Simulation summary

[LDA] orthorhombic AlCd2Mg3Sc2 [Immm] (remark: doubtful: it includes the strain energy of another functional's geometry): energy of mixing from Mg2ScCd and Al2ScCd in the I4/mmm structure = -30.91 meV/atom